Computed values

At the optB88-vdW level, a neutral interstitial O atom (O_i) in tetragonal Cu6ScSi2 (space group P4/mmm, tetragonal) (36-atom cell) shows a density of states within about 0.4 eV of the Fermi level of 0.330 states/eV per atom. According to GGA-PBEsol, a substitutional Ta impurity at the Ti site (TaTi) (3-fold site) in trigonal TiWC2 (space group P31m, trigonal) (1 in 9) has a density of states within about 0.4 eV of the Fermi level of 0.468 states/eV per atom. At the r2SCAN+D3(BJ)-ATM+SOC level, Ba substituting for Sr in SrCuIn3 (space group I4mm) (1 in 5) shows a density of states within about 0.4 eV of the Fermi level of 0.382 states/eV per atom. According to HISS, 1T'-TaTe2 (space group C2/m) has a density of states within about 0.4 eV of the Fermi level of 0.290 states/eV per atom.